{"compound": "gold(II) fluoride (AuF2)", "space_group": "Immm", "system": "at 300 K", "method": "r²SCAN+rVV10", "median phonon group velocity (heat-carrying modes, minimum-κ direction) [km/s]": 0.94, "median lifetime of the phonons responsible for heat conduction along the hardest heat-flow direction [ps]": 8.8}
{"compound": "Sr2BN2F", "space_group": "Pnma", "system": "at 300 K", "method": "DFT-r2SCAN", "median phonon group velocity (heat-carrying modes, minimum-κ direction) [km/s]": 1.6, "median lifetime of the phonons responsible for heat conduction along the hardest heat-flow direction [ps]": 10}
{"compound": "YSc3S6", "space_group": "P2_1/m", "system": "at 300 K", "method": "DFT-r2SCAN", "κ-weighted median phonon group velocity for transport along the most conductive direction [km/s]": 2.2, "median phonon scattering time for heat-carrying modes in the direction of best heat conduction [ps]": 4.0}
{"compound": "HgGa4Sb4Te", "space_group": "R3m", "system": "at 600 K", "method": "r²SCAN+rVV10", "median phonon group velocity (heat-carrying modes, minimum-κ direction) [km/s]": 1.1, "median lifetime of the phonons responsible for heat conduction along the hardest heat-flow direction [ps]": 5.2}
{"compound": "W3MoS8", "space_group": "P-6m2", "system": "at 300 K", "method": "r²SCAN+rVV10", "median phonon group velocity (heat-carrying modes, minimum-κ direction) [km/s]": 1.5, "median lifetime of the phonons responsible for heat conduction along the hardest heat-flow direction [ps]": 230}
{"compound": "Ca4NF5", "space_group": "Immm", "system": "at 300 K", "method": "DFT-r2SCAN", "κ-weighted median phonon group velocity for transport along the most conductive direction [km/s]": 2.6, "median phonon scattering time for heat-carrying modes in the direction of best heat conduction [ps]": 2.8}
{"compound": "Ba2Cu3O4F2", "space_group": "I4/mmm", "system": "at 300 K", "method": "DFT-r2SCAN", "κ-weighted median phonon group velocity for transport along the most conductive direction [km/s]": 2.1, "median phonon scattering time for heat-carrying modes in the direction of best heat conduction [ps]": 1.0}
{"compound": "Cu2CrS4", "space_group": "P-42m", "system": "at 300 K", "method": "r²SCAN+rVV10", "κ-weighted median phonon group velocity for transport along the most conductive direction [km/s]": 2.5, "median phonon scattering time for heat-carrying modes in the direction of best heat conduction [ps]": 15}
{"compound": "Cs2Mo3O9(SeO3)", "space_group": "P6_3", "system": "at 300 K", "method": "DFT-r2SCAN", "median phonon group velocity (heat-carrying modes, minimum-κ direction) [km/s]": 1.5, "median lifetime of the phonons responsible for heat conduction along the hardest heat-flow direction [ps]": 9.2}
{"compound": "YAgOTe", "space_group": "P4/nmm", "system": "at 300 K", "method": "DFT-r2SCAN", "κ-weighted median phonon group velocity for transport along the most conductive direction [km/s]": 1.7, "median phonon scattering time for heat-carrying modes in the direction of best heat conduction [ps]": 1.0}
{"compound": "SrPS4", "space_group": "P-1", "system": "at 300 K", "method": "r²SCAN+rVV10", "median phonon group velocity (heat-carrying modes, minimum-κ direction) [km/s]": 1.8, "median lifetime of the phonons responsible for heat conduction along the hardest heat-flow direction [ps]": 6.9}
{"compound": "Cs2MnTe2", "space_group": "Ibam", "system": "at 300 K", "method": "r²SCAN+rVV10", "κ-weighted median phonon group velocity for transport along the most conductive direction [km/s]": 1.2, "median phonon scattering time for heat-carrying modes in the direction of best heat conduction [ps]": 7.2}
{"compound": "CaNb2O4", "space_group": "Pbcm", "system": "at 600 K", "method": "DFT-r2SCAN", "κ-weighted median phonon group velocity for transport along the most conductive direction [km/s]": 3.7, "median phonon scattering time for heat-carrying modes in the direction of best heat conduction [ps]": 5.1}
{"compound": "CuMnO2", "space_group": "C2/m", "system": "at 600 K", "method": "r²SCAN+U", "κ-weighted median phonon group velocity for transport along the most conductive direction [km/s]": 3.6, "median phonon scattering time for heat-carrying modes in the direction of best heat conduction [ps]": 8.6}
{"compound": "Ba2ScAlTe5", "space_group": "Cmc2_1", "system": "at 300 K", "method": "r²SCAN+rVV10", "median phonon group velocity (heat-carrying modes, minimum-κ direction) [km/s]": 1.1, "median lifetime of the phonons responsible for heat conduction along the hardest heat-flow direction [ps]": 23}
{"compound": "CrO(SeO4)", "space_group": "P-1", "system": "at 300 K", "method": "DFT-r2SCAN", "median phonon group velocity (heat-carrying modes, minimum-κ direction) [km/s]": 1.9, "median lifetime of the phonons responsible for heat conduction along the hardest heat-flow direction [ps]": 3.3}